Mg2HgZn2Se5 (Cm)
functional: r2SCAN+rVV10
formation energy: -0.9 eV/atom

ZrNiAs (#62)
functional: r2SCAN meta-GGA
density: 8.13 g/cm³
energy above competing phases: 2 meV/atom
cohesive energy: 5.36 eV/atom
states at Fermi level: 0.45 per eV per atom